Computed values

Formula	Case	Method	Remark	log10 of the uptake selectivity for Mo(110) over Si3N4 (ratio of rates) at 250 °C	log10 of the uptake selectivity for Mo(110) over Si3N4 (ratio of rates) at 350 °C
clean Mo(110) vs. a-Si3N4 bearing 4.3 NH2/nm² and 4.3 NH/nm²	initial uptake of Mo(CO)6 after the inhibitor pivalic acid (100 Pa; a full layer wherever it stays), under 10 Pa of precursor	transition-state theory on r²SCAN+rVV10 (no better than guessing on published processes)	this method missed its lab check on sticking probabilities; first steps on ideal surfaces, not a film's selectivity; one patch of a glass that a learned potential made; the slab has a lower form; this approach missed its lab check on selectivity; uptake on Mo(110) is rough; uptake on Si3N4 is rough	-2.9	-2.0